Simulation summary

r2SCAN predicts that Zn/Sn co-doped rocksalt GaN with 8.33% Zn and 8.33% Sn on the cation sites (fully relaxed Ga40Zn4Sn4N48 supercell, one special quasi-random structure) (remark: the same calculation in r2SCAN+rVV10 missed its lab check) has an energy relative to the wurtzite-type (B4) structure of 838.6 meV per formula unit.
PBEsol on r2SCAN+rVV10 geometries gives an M-phase (P21/c) Hf0.5Zr0.5O2 (-111) film with 6 layers of metal ions and vacuum on both sides (Hf and Zr in alternate planes, with 2 H2O taken up on each face, doped with 1 Si for Hf per 44 Å² cell, dopants in the second cation layer at the face with the higher vacuum level before doping) (remark: not checked against measurements) an E_sol (α-cristobalite in, m-HfO2 out) of 1.633 eV per Si.
HSE06 predicts that a nearest-neighbor La_Hf–Ta_Hf pair in monoclinic hafnia (P2_1/c) (charge -1, spin 1/2, about C1 symmetry, nucleus: O with 3 Hf at 2.07 to 2.34 Å, 1 Ta at 2.25 Å and 1 O at 2.38 Å, 2.25 Å from the atom with the most spin) has a ¹⁷O HFC principal value A_ii (lowest in magnitude) of 2.64 MHz, an intermediate-magnitude principal value of the ¹⁷O hyperfine tensor of 4.78 MHz, a ¹⁷O HFC principal value A_ii (greatest in magnitude) of -6.87 MHz and an A_iso^core(¹⁷O) of 1.22 MHz.
ωB97M-V/C-PCM//B3LYP-D4 predicts that the Ge(OH)3-OSiH3 + H3O⁺ acid hydrolysis reaction (aqueous, Ge-O cleavage, SiGe oxide cluster model) (no further explicit solvent waters, etchant at 1 M, associative pathway) (remark: this method missed its lab check; the vibrations don't confirm a saddle; with so few waters the separated reactants lie too high, so the etchant seems too reactive) has a Gibbs free energy of TS2 (Ge–O bond cleavage) relative to the separated reactants at 25 °C of 40.4 kJ mol⁻¹.
PBEsol on r2SCAN geometries gives dissolved Cr in Pd2Si (P-62m) (rich limits set by the pure elements or spontaneous vacancies, ignoring other compounds) (remark: the same calculation in r2SCAN missed its lab check) an activation energy for Pd-vacancy-mediated diffusion at equilibrium under Pd-rich conditions, referenced to the most stable site of 3.84 eV and an activation energy for Pd-vacancy-mediated diffusion at equilibrium under Si-rich conditions, referenced to the most stable site of 1.82 eV.
r2SCAN predicts that Mo-doped cubic SrTiO3 (Pm-3m) with 6.25% of the Ti sites substituted (1.0×10²¹ cm⁻³) (periodic array of neutral dopants, at the undoped r2SCAN lattice, site symmetry m-3m, no spin-orbit coupling) (remark: not checked against measurements; another form is close in energy, and other methods may prefer it; its carriers are neither clearly free nor bound; the conduction band edge is ill-defined) has a doping-induced conduction band edge shift ΔE_c for the lowest split level (majority spin) of -0.499 eV, a lowest majority-spin CBM sublevel spectral weight of 49 %, a doping-induced conduction band edge shift ΔE_c for the second split level from the bottom (majority spin) of 0.101 eV, a w_2 of the split conduction band minimum (majority spin) of 42 %, an energy shift with doping of the third-lowest level split from the conduction band edge (majority spin) of 0.799 eV and a majority-spin spectral weight of the third-lowest split conduction-band-edge level of 9 %.
r2SCAN ΔSCF predicts that a Ga atom (with a share of the trapped electrons; neighbours O at 1.88, 1.93, 2.01 and 2.31 Å; nearest metal Ga at 2.45 Å; 2.81 Å from the defect) at an O vacancy holding one H (charge -1; as H on metal; the missing O was bonded to 2 In and 2 Ga; nearest metals Ga at 2.3 Å, In at 2.3 Å, Ga at 2.5 Å, In at 2.7 Å and Ga at 2.8 Å) in indium gallium oxide (amorphous, 1 In per 1 Ga) (remark: not checked against measurements; a learned potential made the glass; it may ionize in a larger cell; metals trap two of the electrons, and in HSE06 such forms are almost never as stable as charge +1; without the cell's charged background, about 0.2 eV higher per unit of positive charge) has a Ga 2p XPS binding energy shift vs. the mean over Ga atoms in the defect-free film of -1.23 eV.
DD-RSH-CAM predicts that Cd_Sr in cubic STO (Pm-3m) (remark: the carriers may be the host's own; a charge may not be stable) has a transition level ε(2+/0) measured from the VBM of 1.31 eV and a transition level ε(2+/0) measured down from the CBM of 2.96 eV.
B3LYP-D4/C-PCM predicts that the third intermediate in the aqueous cleavage of the Si-Si bond of SiF3-Si(SiH3)(GeH3)2 (a cluster model of SiGe) by OH⁻ (3 further explicit waters, etchant at 1 mol/L, associative path; at this point: with the bond broken and a new group on the center) has a Si–Si distance to the leaving group of 4.718 Å, a silicon–oxygen distance in the new bond of 1.557 Å and an angle between the newly formed bond and the leaving-group bond of 66 deg.
LAK ΔSCF on r2SCAN geometries predicts that an O atom (neighbours Ga at 1.87 Å (which has 4 O), Ga at 1.92 Å (4 O), Ga at 1.92 Å (4 O); 2.08 Å from the defect) at an O vacancy (charge +2; the missing O was bonded to 4 Ga; nearest metals Ga at 2.0 Å, Ga at 2.1 Å, Ga at 2.3 Å, Ga at 2.4 Å and Ga at 3.6 Å) in gallium zinc oxide (amorphous, 5 Ga per 1 Zn) (remark: not checked against measurements; a learned potential made the glass; without the cell's charged background, about 0.2 eV higher per unit of positive charge) has an O 1s XPS binding energy shift vs. the mean over O atoms in the defect-free film of 0.87 eV.
rev-vdW-DF2 gives the dissociation of SiHCl3* into SiHCl2* and Cl* on the Si-terminated (112) surface of tetragonal WSi2 precovered with 14.5 Si/nm² (cell cross-section 1.24 nm^2) (remark: this method missed its lab check on clean surfaces' barriers; the surface itself rearranges; an adsorbed state may be short-lived; the search may have missed a lower arrangement of the layer; the saddle is mainly another motion than the bond's breaking) a reverse E_a relative to isolated adsorbed products of 1.76 eV.
harmonic transition-state theory on optB88-vdW//rev-vdW-DF2 predicts that dissociation of adsorbed cyclo[CH2CH2CH2CH2CHCH] into cyclo[CH2CH2CH2CHCHCH]* and H* on Ir(100) (remark: the same calculation in rev-vdW-DF2 missed its lab check on barriers) has a log₁₀ of the forward rate constant k_f (s⁻¹) at 200 °C of 10.1, a log₁₀ of the forward rate constant k_f (s⁻¹) at 300 °C of 10.6, a log₁₀ of the forward rate constant k_f (s⁻¹) at 400 °C of 10.9, a log10 of the reverse rate constant in s⁻¹ at 300 °C, per site at unit coverages of 5.6 and a log10 of the reaction probability per gas-surface collision at 300 °C of 0.0.
r2SCAN+rVV10 gives a supported Mn_2 cluster on bare WC(0001), W-terminated (most stable cluster geometry obtained, surface reaction not included) (remark: this method missed its lab check) an energy per atom to break the cluster up completely into isolated adatoms on the surface of 0.08 eV, an energy cost of splitting off one atom as an isolated adatom of 0.16 eV and a per-atom atomisation energy of the adsorbed cluster into gas-phase atoms, leaving the clean slab of 3.14 eV.
HSE06 ΔSCF on r2SCAN geometries gives the nearest metal to an H on metal at an O vacancy holding one H (charge -1; with two electrons trapped on metals) in a-In–Ga–Zn–O with cation ratio In:Ga:Zn = 3:1:1 (remark: not checked against measurements; a learned potential made the glass; most sites may ionize in a larger cell; some sites aren't minima in HSE06; some sites include a lasting rearrangement of the glass; most sites are probably less stable than at charge +1) a dispersion (1 s.d.) of zinc 2p core-level shifts among the 14 such sites occupied by zinc of 0.30 eV.
HSE06 gives Ge on Si's site next to interstitial N in diamond cubic Si (Fd-3m) (net spin 1 μB at charge 0 and 0 μB at charge -1, in a metastable form at charge 0) (remark: such values missed their lab check) a ΔE_rel at q = 0, initial geometry q = -1 of 0.14 eV, a Huang–Rhys S of the final charge state 0 after a vertical transition at the geometry of charge state -1 of 6.6, an energy of the effective phonon mode at charge 0, 1D configuration coordinate for the 0/-1 transition of 22 meV, a ΔE_rel at q = -1, initial geometry q = 0 of 0.15 eV, a Huang–Rhys S of the final charge state -1 after a vertical transition at the geometry of charge state 0 of 8.5 and an energy of the effective phonon mode at charge -1, 1D configuration coordinate for the 0/-1 transition of 18 meV.
PBEsol ΔSCF on HSE06 geometries gives an In atom (bonded to 4 O at 1.98 to 2.20 Å; 3.3 Å from the defect's centre; 6.7 Å into the amorphous In3GaZn2O8 from the other interface) at an O vacancy (charge 0; 6.8 Å into the amorphous In3GaZn2O8 from the interface) in a stack of amorphous Al2O3 on an amorphous In3GaZn2O8 substrate (remark: atoms' shifts narrowly missed their lab check; one small model of the interface; includes a wider rearrangement of the stack; atoms move off their sites) an In 3d core-level shift with respect to the mean binding energy in the interior of a-In3GaZn2O8 without the defect of 0.11 eV, an In 3d binding energy shift due to initial-state effects, relative to the line averaged over the interior of the amorphous In3GaZn2O8 before the defect is introduced of 0.14 eV and an In 3d binding energy shift arising from final-state effects, relative to the average line inside the amorphous In3GaZn2O8 in the absence of the defect of -0.03 eV.
B2GP-PLYP-D3(BJ)//ωB97X-D3(BJ) predicts that the gas-phase dissociative ionization e⁻ + BH(NMe2) → BH + NMe2⁺ (rearranged) + 2 e⁻ (remark: not checked against measurements) has a thermodynamic threshold energy at 0 K of 10.48 eV.
CCSD(T)//ωB97X-D3(BJ) gives the insertion channel of the gas-phase GeH2 + SiH2Cl2 reaction leading to GeH3SiHCl2 (remark: the same calculation in ωB97M-V missed its lab check on activation energies; a lower saddle may exist; its basis overbinds saddles with such heavy atoms, so the barrier is probably too low) a singlet TS enthalpy relative to isolated reactants (T = 298 K) of -17.5 kJ mol⁻¹.
r2SCAN predicts that an In atom (neighbours O at 2.14, 2.15, 2.20, 2.33 and 2.41 Å; H at 1.77 Å; nearest metal Zn at 3.06 Å; 1.77 Å from the defect) at interstitial H (charge -1; as H on metal; nearest metals In at 1.8 Å, In at 1.9 Å, In at 3.0 Å, In at 3.5 Å and Zn at 3.6 Å) in amorphous In-Zn oxide (In:Zn = 5:1) (remark: such values missed their lab check, which had only other elements; a learned potential made the glass; usually not the lowest form at this charge; the sign means little, as η is near 1) has a QCC C_Q for In-115 of -209 MHz and an asymmetry parameter η of the electric field gradient tensor of 0.99.
RPBE//rev-vdW-DF2 predicts that the reaction SiH3N(CH3)2* → N(CH3)2* + SiH3* on Ni-terminated δ-Ni2Si(100) (axes b < a < c) precovered with 13.4 Si per nm² (cell cross-section 1.05 nm^2) (remark: the surface itself rearranges) has a transition-state energy referenced to the vapour-phase reactant of 0.64 eV.
rev-vdW-DF2 predicts that the reaction SiH3Cl* → SiH2Cl* + H* on Si-terminated CoSi2(111) precovered with 2.7 Me-amd per nm² (1.49 nm² cell, Me-amd: N,N'-dimethylacetamidinate) (remark: the layer has a lower arrangement that the search missed; DFT didn't follow the whole path) has a transition-state Si–H bond length for the bond being broken of 1.60 Å, a magnitude of the imaginary vibrational wavenumber at the saddle point, slab kept rigid of 70 cm⁻¹, a Q_ads^TS (Bader, net) of -0.46 e and a zero-point energy correction to the forward activation energy of -0.07 eV.
HSE06 on r2SCAN+rVV10 geometries predicts that a (110) superlattice of perovskite SrTiO3 and CaTiO3 (1 and 3 cation planes in turn, stress-free, space group Pcc2) (remark: not checked against measurements) has a theoretical E_g of 3.92 eV.
PBEsol ΔSCF on r2SCAN+rVV10 geometries predicts that a surface W atom (bonded to H and 10 W, and to C of the adsorbate; level with the adsorbate-free surface's top heavy atom; one of 3 alike) beside the adsorbed product of the step C5H5* → C5H4* + H* (earlier: Cp is adsorbed alone) on W(110) (clean surface) (surface coverage 0.88 nm⁻²) (remark: its lab check passed, but had no case like this; the product may have lower forms) has a binding energy of the W 4f7/2 photoemission line (zero at the Fermi level, calibrated using one measured line) of 31.18 eV and a W 4f7/2 relative binding energy (substrate line set to zero) of -0.21 eV.
PBE0-D3(BJ)/SMD//B3LYP-D4 predicts that the aqueous cleavage of the Si-O bond of Si(OH)F2-OSi(OH)3 (a cluster model of SiO2) by acid hydrolysis with H3O⁺ (3 further explicit waters, etchant at 1 mol/L, associative path) (remark: this method missed its lab check; in ωB97M-V/SMD it lies below a neighboring minimum, so is no barrier from that side; probably too high, as the hydronium must stay beside the bond) has a ΔG(separated reactants → H-transfer TS3) at 25 °C of 70.1 kJ mol⁻¹.